Computed values

Sc15Fe8BaS32 in R-3m was studied in r2SCAN (remark: the magnetic order is undecided), where its net spin moment equals 0.00 μB/atom.
Within r2SCAN+U, Ga3CoO6 in P21/m is found to have a net spin moment of 0.00 μB/atom.
Al2ScGe2 in P-3m1 was studied in r2SCAN, where its net spin moment equals 0.00 μB/atom.
Within HSE06+D3, N8H32ClO32I7 in P-4 is found to have a net spin moment of 0.00 μB/atom.
IrNi3O6 in R3 was studied in r2SCAN, where its net spin moment equals 0.30 μB/atom.
Within r2SCAN, MgBe3Te2Se2 in Pmn21 is found to have a net spin moment of 0.00 μB/atom.
Within r2SCAN, W2Zr7Sc3N12 in C2/m is found to have a net spin moment of 0.00 μB/atom.
WMn2B4 in Immm was studied in r2SCAN, where its net spin moment equals 0.60 μB/atom.
AuCuTi2 in P4/nmm was studied in r2SCAN, where its net spin moment equals 0.00 μB/atom.
Al2La9BaN8 in P4mm was studied in r2SCAN (remark: the magnetic order is undecided), where its net spin moment equals 0.05 μB/atom.
Within r2SCAN+rVV10, Sn2K2O3 in P41212 is found to have a net spin moment of 0.00 μB/atom.
Sn3Sc2Br12 in P21/m was studied in r2SCAN, where its net spin moment equals 0.00 μB/atom.
BaMo3OHS3 in P21/m was studied in r2SCAN, where its net spin moment equals 0.00 μB/atom.
Within r2SCAN+rVV10, CsRbSe2 in Pmc21 is found to have a net spin moment of 0.00 μB/atom.
Within r2SCANh, InBe8Zn3Te12 in P1 is found to have a net spin moment of 0.00 μB/atom.
Within HSE06, Zn3Sb2O3F6 in I-43m is found to have a net spin moment of 0.00 μB/atom.